Computed values

## GeHf2N4 [#122]
GGA-PBE results
average volume per atom: 13.0 A^3/atom

## ordered Si0.25Ge0.75O2 [#5], -2.4% biaxial strain in the (010) plane
GGA-PBE results
average volume per atom: 14.9 A^3/atom

## ordered Sn0.2Si0.8 [#166]
RPBE results
average volume per atom: 24.0 A^3/atom

## NaSr2SiI [P4mm], +1% uniaxial strain along [001]
GGA-PBEsol results
average volume per atom: 42.4 A^3/atom

## Ge2HfNbO6 [#123]
MACE-MPA-0 (machine-learned potential) results
average volume per atom: 13.7 A^3/atom

## ordered Cs0.5Li0.5Te [#194], at 1.5 GPa
GGA-PBEsol results
average volume per atom: 35.5 A^3/atom

## BaPd2As2 [P4/mmm]
vdW-DF-C09 results
average volume per atom: 21.3 A^3/atom

## BaHg2Si2Se7 [#7], +1% biaxial strain in the (001) plane
GGA-PBEsol results
average volume per atom: 29.1 A^3/atom

## Hf2ZrTiO8 [Pmm2], +3% uniaxial strain along [100]
GGA-PBE results
average volume per atom: 13.8 A^3/atom

## CoFe2O4 [#227], +1.5% biaxial strain in the (001) plane
rigid-ion Morse (force field) results
average volume per atom: 10.4 A^3/atom

## CoGe3Ni2Si3 [#119]
PET-OMat-S (machine-learned potential) results
average volume per atom: 14.2 A^3/atom

## Fe7Co3Pd3Ni [#99], +1.2% biaxial strain in the (001) plane
GGA-PBE results
average volume per atom: 12.6 A^3/atom